Co2ZrSiGe (Cmmm), 1 + 1 superlattice by BEEF-vdW (remark: doubtful: it includes the strain energy of another functional's geometry) => heat of formation -0.59 eV atom⁻¹
MgSnSi2O6, sheet by MACE-MPA-0+D3(BJ) (machine-learned potential) => heat of formation -2.48 eV atom⁻¹
ZrTa3Sn2 (Fmm2) by SevenNet-0 (machine-learned potential) => heat of formation 0.06 eV atom⁻¹
Nb2Ta2AlGa (P-6m2), 1 + 1 superlattice by r2SCAN+rVV10 (remark: doubtful: it includes the strain energy of another functional's geometry) => heat of formation -0.22 eV atom⁻¹
CdSiN2 (I-42d) by DFT-LDA (remark: doubtful: it includes the strain energy of another functional's geometry) => heat of formation -1.08 eV atom⁻¹
CoPd3 (I4/mmm) by MACE-MPA-0 (machine-learned potential) => heat of formation 0.04 eV atom⁻¹
Zr2Ge (I4/mcm) by DFT (PBEsol) => heat of formation -0.81 eV atom⁻¹
HfTi6In (P-6m2) by WC (remark: doubtful: it includes the strain energy of another functional's geometry) => heat of formation -0.01 eV atom⁻¹
RhPtAg (P2/c), 2 + 2 superlattice by rMS-RPBEl => heat of formation 0.09 eV atom⁻¹
InGa3N2As2 (P-4m2) by DFT (PBEsol) => heat of formation -0.10 eV atom⁻¹
TiPtPdAu (I-4m2) by RPA@PBEsol (remark: doubtful: it includes the strain energy of another functional's geometry) => heat of formation -0.67 eV atom⁻¹
MgPtGa (P63/mmc) by DFT-LDA (remark: doubtful: it includes the strain energy of another functional's geometry) => heat of formation -0.70 eV atom⁻¹
Ba2H2O2BrCl (P3m1), 2 + 2 superlattice by DFT (r2SCAN) => heat of formation -2.30 eV atom⁻¹
chalcopyrite CdSiAs2 (I-42d) by DFT (PBEsol) => heat of formation -0.09 eV atom⁻¹ [experiment: formation enthalpy = -74.5 kJ/mol]
BaSrMgZnN (Pmmm), 1 + 1 superlattice by hybrid DFT (HSE06) => heat of formation -0.24 eV atom⁻¹
BaPt2Ag2Au (Cccm) by DFT (PBEsol) => heat of formation -0.32 eV atom⁻¹